At the DFT-PBE level, VCr2P (space group I-4) shows a net moment of 0.00 μB/atom.
At the r2SCAN+rVV10 level, Cs₃MgBr₄Cl (space group I4/mcm, no. 140) shows a net moment of 0.00 μB/atom.
According to DFT-PBE, CaLu₂SnO₆ (space group P1̄, no. 2) has a net moment of 0.00 μB/atom.
At the r2SCAN+U level, LiMn₂O₂F₃ (space group Cmcm, no. 63) shows a net moment of 0.00 μB/atom.